* iron selenide (FeSe) (No. 129), +1.5% uniaxial deformation along [110]: rev-vdW-DF2 (remark: doubtful) mean ε$_{trans}$ -0.396 %
* bismuth oxyselenide (Bi$_2$O$_2$Se) (No. 139), -1.6% uniaxial deformation along [001]: DFT-PBEsol mean ε$_{trans}$ 0.331 %
* SnSiGe$_2$ (No. 156), +3% uniaxial deformation along [1-100]: DFT-PBE mean ε$_{trans}$ -0.633 %
* ScAl$_3$O$_6$ (No. 146), +3.6% uniaxial deformation along [0001]: DFT-PBEsol mean ε$_{trans}$ -0.670 %
* TaNbC$_2$ (No. 166), -0.75% uniaxial deformation along [1-100]: DFT-PBEsol mean ε$_{trans}$ 0.189 %
* MnFeNi6 (P4/mmm), +2.4% uniaxial strain along [001]: DFT-PBE mean ε$_{trans}$ -0.808 %
* Sc$_3$In$_2$Ga$_3$ (No. 187), +1% uniaxial deformation along [0001]: DFT (LDA) mean ε$_{trans}$ -0.308 %
* h-BN (P63/mmc), -2% uniaxial strain along [1-100]: rev-vdW-DF2 mean ε$_{trans}$ 0.182 %
* InGaO3 (R-3), -0.8% uniaxial strain along [0001]: DFT-PBEsol mean ε$_{trans}$ 0.254 %
* ZrWN$_2$ (No. 187), +2% uniaxial deformation along [0001]: DFT-PBE mean ε$_{trans}$ -0.430 %
* Mn$_2$CuAuIn$_8$ (No. 89), -1% uniaxial deformation along [110]: DFT-PBE mean ε$_{trans}$ 0.309 %
* Al$_4$PAs$_2$Sb (No. 160), -0.5% uniaxial deformation along [0001]: DFT-PBEsol mean ε$_{trans}$ 0.111 %
* matlockite (PbFCl) (No. 129), -3% uniaxial deformation along [001]: DFT-PBEsol mean ε$_{trans}$ 1.111 %
* RbAu4In2 (I4/mcm), +1.6% uniaxial strain along [001]: DFT-r2SCAN mean ε$_{trans}$ -0.850 %
* ScSi$_2$TaO$_8$ (No. 119), +1% uniaxial deformation along [001]: DFT-PBE mean ε$_{trans}$ -0.325 %
* HfZr$_2$NbN$_4$ (No. 160), +0.75% uniaxial deformation along [0001]: DFT-PBEsol mean ε$_{trans}$ -0.236 %